Calculated properties

Within DFT (r2SCAN), TiSi2C3 (Imm2) (remark: doubtful) is found to have a directional harmonic mean hole mass ⟨1/m_h*⟩⁻¹ of 1.373 mₑ.

CaY3Bi4 (P2/c) was studied in hybrid DFT (HSE06), where its D(E) averaged from about 0.4 eV below to about 0.4 eV above E_F equals 0.339 states/eV per atom.

Within DFT (r2SCAN), a neutral Rb vacancy in RbC3O3 (C2/m) (28-atom cell) is found to have a net spin magnetisation per cell of 1 μ_B and a largest single-site spin moment (m_max) of 0.107 μ_B.

Within DFT (r2SCAN), MgGaVS3Se (Cm) is found to have a net magnetization of 0.29 μ_B/atom.

CrFe2Pd8 (C2/m) was studied in r2SCAN+rVV10 (remark: not the ground state), where its net magnetization equals 1.12 μ_B/atom.

Within MACE-MPA-0 (machine-learned potential), MnFe2CoNi2 (P4/mmm) is found to have a cell volume per atom of 11.6 Å³/atom.

Cl on the Se site (ClSe) in Li3TaSSe3 (R3m) (1 out of 12) was studied in DFT-PBEsol, where its net spin magnetisation per cell equals 1 μ_B and its largest single-site spin moment (m_max) equals 0.381 μ_B.

the Co3Ga2(110) surface (P4/mmm) (7.9 Å thick) was studied in DFT-PBEsol, where its work function equals 4.91 eV.